Task: estimate the HISS result for the neutral Ge vacancy (V_Ge) in orthorhombic SnLa5Ge2 (space group Fmmm) (supercell size: 32 atoms).
Answer: average DOS within approximately ±0.4 eV of the Fermi level 0.915 states/eV per atom

Q: What does r2SCAN meta-GGA give for the neutral Mg vacancy (V_Mg) in orthorhombic ordered Mg0.25Zn0.75Se0.75Te0.25 (space group Amm2) (supercell size: 32 atoms)?
A: The mean outward displacement of first-shell atoms from the defect site is -0.119 Å and the maximum atomic displacement in the host lattice is 0.162 Å.

Q: What does EV93 give for a (1 0 1) slab of tetragonal InRu2Y3 (space group P4/mmm) (film thickness 9.8 Å)?
A: The electron work function is 3.12 eV.

Task: estimate the r2SCAN+D3(BJ) result for Ti substituting for Sc in a sheet of ScSe2 (1 in 12).
Answer: electron affinity (EA) 5.06 eV